First-principles data

Task: estimate the r2SCAN+rVV10 result for RuNO₂F₆ (space group Cmmm).
Answer: max. atomic spin moment m_s 1.822 μ_B

Task: estimate the DFT-PBEsol result for TiZnAl (space group P6̄m2).
Answer: C13 60.37 GPa, C33 213.6 GPa, C44 98.33 GPa, direction-averaged Drude plasma frequency 3.275 eV, ħω_p,ab 2.051 eV and ħω_p,c 4.875 eV

Task: estimate the PET-OMAD-S (machine-learned potential) result for CsInH₄ (space group F4̄3m) (remark: without LO-TO splitting).
Answer: highest phonon wavenumber at q = 0 (without LO–TO splitting) 1636 cm-1

Task: estimate the TASK result for Ag₂ZnO₂ (space group Ibam).
Answer: theoretical E_g^dir 1.378 eV

Q: What does rev-vdW-DF2 give for Ta2AuZn (space group Cmm2)?
A: The mean density of states in a window of roughly ±0.2 eV centred on E_F is 0.595 states/eV per atom and the ⟨v_F⟩ is 4.772 10⁵ m/s.

Task: estimate the hybrid DFT (HSE06) result for K5H4Br (space group Immm).
Answer: theoretical VBM–CBM gap 4.57 eV

Task: estimate the DFT (LDA) result for wolframite indium orthotantalate (space group P2/c) (+1% uniaxial deformation along [010], cell otherwise fixed).
Answer: theoretical E_g^dir 3.690 eV

Q: What does DFT-PBEsol give for Cu2HgSiSe2Te2 (space group C2) (remark: doubtful: differences from other cells or methods may come from unequal k-meshes, smearings or other settings; without LO-TO splitting)?
A: The highest phonon wavenumber at q = 0 (without LO–TO splitting) is 378 cm-1.

Task: estimate the DFT (r2SCAN) result for WTiSi₄ (space group P4/nmm).
Answer: volumetric mass density 6.946 g/cc, mean NN distance 2.607 Å, unit-cell edge length a 3.197 Å, unit cell dimension c 16.10 Å and Ti-site bond length averaged over the 10 nearest neighbours 2.672 Å

Task: estimate the DFT-PBEsol result for NaZnAsO4 (space group I-4).
Answer: lowest q = 0 optical phonon frequency ν_opt (minus sign if imaginary) 130.5 cm-1, mean electronic dielectric constant ε_∞ 2.857, isotropic average of the lattice thermal conductivity tensor at 300 K 3.181 W/(m K), phonon thermal conductivity perpendicular to the c-axis at 300 K 3.475 W/(m K), directionally averaged lattice thermal conductivity at 300 K without isotope scattering 3.189 W/(m K) and mean long-wavelength refractive index 1.690

Q: What does PBEsol+D3(BJ) give for In₂Al₂P₃As (space group P4̄m2) (+3% [110] uniaxial strain)?
A: The mean atomic volume is 23.0 Å3/atom.

Task: estimate the AM05 result for CaNiCu2 (space group R3m).
Answer: mean density of states in a window of roughly ±0.2 eV centred on E_F 0.451 states/eV per atom and ⟨v_F⟩ 5.570 10⁵ m/s

Q: What does PET-OMat-S (machine-learned potential) give for ordered Mg₀.₅Zn₀.₅O (space group P4/nmm) (-1% (001) biaxial strain)?
A: The mean atomic volume is 9.8 Å3/atom.

Q: What does rMS-RPBEl give for ordered Sn₀.₅Ge₀.₂₅Si₀.₂₅ (space group Pmm2) (-1.5% [010] uniaxial strain)?
A: The mean density of states in a window of roughly ±0.2 eV centred on E_F is 0.044 states/eV per atom, the strain energy E_s is 2.250 meV atom⁻¹ and the uniaxial stress σ (positive in tension) is -1.653 GPa.

Q: What does DFT (r2SCAN) give for ZnLuGaSe2STe (space group P1)?
A: The ε(0) is 13.0.

Q: What does hybrid DFT (HSE06) give for Ba2Ir2CoRhB4 (space group C222) (remark: without LO-TO splitting)?
A: The highest phonon wavenumber at q = 0 (without LO–TO splitting) is 761 cm-1.

Task: estimate the HISS+SOC result for Mg₂CdHgTe₄ (space group I4̄) (remark: without LO-TO splitting).
Answer: highest phonon wavenumber at q = 0 (without LO–TO splitting) 259 cm-1

Task: estimate the DFT (LDA) result for Ga₃SbTe₂ (space group P3̄m1).
Answer: mean atomic volume 23.6 Å3/atom

Task: estimate the DFT (LDA) result for Cd₅SSeTe₃ (space group R3m).
Answer: mean atomic volume 30.4 Å3/atom

Q: What does hybrid DFT (HSE06) give for GeS₂ (germanium disulphide) (space group P3₁21) ((0001) in-plane biaxial strain of +1.5%, no out-of-plane cell relaxation) (remark: without LO-TO splitting)?
A: The highest phonon wavenumber at q = 0 (without LO–TO splitting) is 416 cm-1.

Q: What does SevenNet-l3i5 (machine-learned potential) give for CuHg₂AlSe₄ (space group I4̄)?
A: The mean atomic volume is 26.2 Å3/atom.

Q: What does HISS give for 3R-copper indium oxide (sheared by +3.6% between the [112̄0] and [11̄00] axes)?
A: The theoretical E_g^dir is 3.669 eV, the strain energy E_s is 3.427 meV atom⁻¹ and the shear stress σ_s is 2.261 GPa.

Q: What does DFT-PBEsol give for Au₆As₂O₆SeS (space group R3) (remark: doubtful)?
A: The effective mass of electrons is 0.76 mₑ.

Task: estimate the OFR2 result for MnCoGa (space group I4mm).
Answer: mean density of states in a window of roughly ±0.2 eV centred on E_F 0.668 states/eV per atom, ⟨v_F⟩ 3.355 10⁵ m/s, degree of spin polarisation around E_F -41.96 % and max. atomic spin moment m_s 3.353 μ_B